Simulation summary

## InGaZnO4 in the amorphous phase, Ga atom (bonded to 4 O; 3.15 Å from the defect) at interstitial H (charge +1; as a hydroxyl; nearest metals Zn at 2.5 Å, Zn at 2.5 Å, In at 2.6 Å, Zn at 2.7 Å and Ga at 3.1 Å)
LAK on r2SCAN geometries results
remark: such values missed their lab check; a learned potential made the glass; includes a lasting rearrangement of the glass
C_Q (e²qQ/h) of ⁷¹Ga: 18.2 MHz